Hf2Li6O7 in C2/c, #15 was studied in r2SCAN shifted to the HSE06 gap, where its 589 nm index of refraction with vibration direction approximately normal to (100) equals 1.82, its real part of the refractive index for E ∥ b at 589 nm equals 1.83 and its index of refraction at 589 nm for light polarized 4° from the c-axis equals 1.84.
Within r2SCAN+U shifted to the HSE06 gap, CsK2MnO8P2 in C2/m, #12 is found to have an index of refraction at 29° to the a-axis for a wavelength of 589 nm of 1.66, an index of refraction at 589 nm for light polarized 31° from the c-axis of 1.83 and a refractive index at 589 nm nearly normal to the ac plane of 1.83.
Within r2SCAN shifted to the HSE06 gap, Sr2AcNpN4 in P2/m is found to have an index of refraction at 40° to the a-axis for a wavelength of 589 nm of 2.77, a real part of the refractive index for E ∥ b at 589 nm of 3.00 and an index of refraction at 589 nm for light polarized 20° from the c-axis of 3.17.
Within r2SCAN+rVV10 shifted to the HSE06 gap, HPaS2 in R3m, #160 is found to have an index of refraction at 589 nm for light polarized perpendicular to the c-axis of 3.31 and a refractive index along the c axis at 589 nm of 2.82.
Within r2SCAN+rVV10 shifted to the HSE06 gap, C16H12BrNO3 in P-1 is found to have an index of refraction at 589 nm for light polarized 46° from the c-axis of 1.77, a refractive index at 589 nm in a direction 39° from the b axis of 1.80 and an index of refraction at 29° to the a-axis for a wavelength of 589 nm of 2.04.
Within r2SCAN+rVV10 shifted to the HSE06 gap, C14H14O6 in P-1, #2 is found to have a refractive index at 589 nm in a direction 43° from the b axis of 1.59, an index of refraction at 42° to the a-axis for a wavelength of 589 nm of 1.90 and an index of refraction at 589 nm for light polarized 45° from the c-axis of 2.22.
Within r2SCAN+rVV10 shifted to the HSE06 gap, AsCs5P4Se12 in P42/m, #84 is found to have an index of refraction at 589 nm for light polarized perpendicular to the c-axis of 2.60 and a refractive index along the c axis at 589 nm of 2.51.
Within r2SCAN shifted to the HSE06 gap, C6CuFeK2N6 in C2/m, #12 is found to have a refractive index along a* (λ = 589 nm) of 1.73, a real part of the refractive index for E ∥ b at 589 nm of 1.83 and a refractive index along the c axis at 589 nm of 1.87.
Within r2SCAN shifted to the HSE06 gap, Ca2MnN3 in C2/c, #15 is found to have a real part of the refractive index for E ∥ b at 589 nm of 3.32, an index of refraction at 589 nm for light polarized 28° from the c-axis of 3.42 and an index of refraction at 26° to the a-axis for a wavelength of 589 nm of 3.88.
Eu2GeMoO8 in I-4, #82 was studied in r2SCAN shifted to the HSE06 gap, where its index of refraction at 589 nm for light polarized perpendicular to the c-axis equals 2.19 and its refractive index along the c axis at 589 nm equals 2.16.
Within r2SCAN shifted to the HSE06 gap, Ba6Lu2O18W3 in R-3m, #166 is found to have an index of refraction at 589 nm for light polarized perpendicular to the c-axis of 2.16 and a refractive index along the c axis at 589 nm of 2.12.
CaPdTeO6 in P-31c was studied in r2SCAN shifted to the HSE06 gap, where its index of refraction at 589 nm for light polarized perpendicular to the c-axis equals 2.31 and its refractive index along the c axis at 589 nm equals 2.04.
Within r2SCAN shifted to the HSE06 gap, DyLi3Pm2Se6 in C2/m, #12 is found to have a RI (λ = 589 nm, ⊥ ab plane) of 2.58, a refractive index na at 589 nm of 2.73 and a real part of the refractive index for E ∥ b at 589 nm of 2.73.
AgKNaPS4 in I-4, #82 was studied in r2SCAN shifted to the HSE06 gap, where its index of refraction at 589 nm for light polarized perpendicular to the c-axis equals 2.21 and its refractive index along the c axis at 589 nm equals 2.12.
Within r2SCAN shifted to the HSE06 gap, ZnRhF6 in P-31c is found to have an index of refraction at 589 nm for light polarized perpendicular to the c-axis of 1.83 and a refractive index along the c axis at 589 nm of 1.87.
Bi2MgTiO6 (bismuth magnesium titanate) in P1, #1 was studied in r2SCAN shifted to the HSE06 gap, where its index of refraction at 61° to the a-axis for a wavelength of 589 nm equals 2.22, its refractive index at 589 nm in a direction 22° from the b axis equals 2.31 and its index of refraction at 29° to the a-axis for a wavelength of 589 nm equals 2.33.